First-principles data

formula; space group; system; method; remark; result
HfNiCuAl; P-3m1; -; SevenNet-0 (machine-learned potential); -; volume 14.8 Å³ per atom
TaCrW2C3; R3m; at a pressure of 3 GPa; MGGAC; -; density of states within about 0.2 eV of the Fermi level 0.515 states/eV per atom
Lu2S3; Pnma; -1% uniaxial strain along [001]; HSE06; -; calculated smallest direct gap 1.508 eV
C8H14O4; P1; at a pressure of 2 GPa; PBEsol+D3; doubtful; hole mass (harmonic mean over directions) 3.098 m_e
Na2CdBr4; Cmmm; -2.25% uniaxial strain along [001]; Hartree-Fock; -; calculated band gap 11.12 eV
Ga2AsSb; R3m; -1% biaxial strain in the (10-10) plane; MACE-MPA-0 (machine-learned potential); -; "energy relative to the unstrained cell 1.640 meV/atom; mean in-plane stress, positive in tension -0.991 GPa"
NbCr2Se5S; Cm; ε = +1% along [010], all other strain components zero; HSE06; -; net magnetic moment 0.61 μB per atom
Al2SeS; R3m; -; PBEsol+D3; -; lowest optical phonon at the zone centre (negative if imaginary) 73.25 cm⁻¹
Cu8GaGe2; Immm; -; HSE06; -; calculated band gap 0.00 eV
BaMnSb; P4/nmm; -; PBEsol; not the ground state; "density of states within about 0.2 eV of the Fermi level 0.729 states/eV per atom; spin polarisation near the Fermi level -80.78 %; largest spin moment on one atom 3.635 μB; magnetocrystalline anisotropy per volume (positive for an easy axis) 0.583 MJ/m³; orbital moment of the most magnetic element 0.043 μB"
Ta2CoZn; P4/mmm; -; PET-OMat-S (machine-learned potential); -; volume 15.2 Å³ per atom
FeCo6Pt7; C2/m; +1% biaxial strain in the (001) plane; EAM (force field); -; volume 13.0 Å³ per atom
PtCo3Ni; R3m; -; PET-OMat-S (machine-learned potential); -; "elastic constant C44 78.91 GPa; Poisson's ratio (Hill average) 0.292; longitudinal speed of sound in a polycrystal 5.348 km/s; transverse speed of sound in a polycrystal 2.897 km/s; elastic Debye temperature 419.2 K"
FeAlSe3; Cmc21; -; r2SCAN; -; net magnetic moment 0.19 μB per atom
AgCu3Zn4; P4/mmm; ε = +1.5% along [001], all other strain components zero; r2SCAN; -; "mean distance to the nearest neighbour 2.584 Å; shortest distance from Ag to its first shell of neighbours 2.686 Å; longest distance from Ag to its first shell of neighbours 2.809 Å"
BaSr3O3; R3m; -; evGW@r2SCAN; -; calculated band gap 1.08 eV